Calculated properties

Compound & Space group & Case & Theory & Remark & Result \\
\hline
hexagonal ordered In0.5Ga0.5S0.5Se0.5 & P6_3mc & [1-100], [0001] shear strain component = +1.5% & rVV10 & - & strain energy 0.141 meV atom⁻¹; shear stress component 0.114 GPa \\
monoclinic Ag2HgGeS2Te2 & C2 & uniaxial [010] strain of -4.5% & LDA & - & strain energy 3.846 meV atom⁻¹; uniaxial stress (tension positive) -0.989 GPa \\
wurtzite AlP & P63mc & +1% biaxial strain in the (0001) plane & PET-OMat-S (machine-learned potential) & - & strain energy 2.456 meV atom⁻¹; average in-plane stress (tensile positive) 1.846 GPa \\
orthorhombic Ta2AlCo5 & C222 & uniaxial [100] strain of +1.2% & MACE-MPA-0 (machine-learned potential) & - & strain energy 1.254 meV atom⁻¹; uniaxial stress (tension positive) 2.623 GPa \\
rhombohedral magnesium cyanamide & R-3m & uniaxial [11-20] strain of -3% & r2SCAN & - & strain energy 4.704 meV atom⁻¹; uniaxial stress (tension positive) -4.484 GPa \\
marcasite FeS2 & Pnnm & -0.75% biaxial strain in the (001) plane & r2SCAN & - & strain energy 1.912 meV atom⁻¹; average in-plane stress (tensile positive) -2.886 GPa \\
orthorhombic K4IBrCl2F4 & Amm2 & -1.5% isotropic strain within the (001) plane & PBEsol & - & strain energy 1.126 meV atom⁻¹; average in-plane stress (tensile positive) -0.456 GPa \\
tetragonal Ga2CS & I-42d & -3.6% biaxial strain in (100), no Poisson relaxation & PBEsol & doubtful: two programs disagree under PBEsol & strain energy 35.40 meV atom⁻¹ \\
tetragonal CsLiMnTe2 & I-4m2 & +0.8% isotropic strain within the (001) plane & SevenNet-0 (machine-learned potential) & not the ground state & strain energy 0.396 meV atom⁻¹; average in-plane stress (tensile positive) 0.229 GPa \\
tetragonal tantalum phosphide & I4_1md & +1.6% isotropic strain within the (001) plane & r2SCAN & - & strain energy 10.15 meV atom⁻¹; average in-plane stress (tensile positive) 6.407 GPa \\
trigonal TlSiS3 & P-31m & +0.5% isotropic strain within the (0001) plane & rVV10 & - & strain energy 0.389 meV atom⁻¹; average in-plane stress (tensile positive) 0.494 GPa \\
L12-ordered Au3Cu & - & +2% isotropic strain within the (110) plane & PET-MAD-S 1.6 (machine-learned potential) & - & strain energy 5.629 meV atom⁻¹; average in-plane stress (tensile positive) 2.943 GPa \\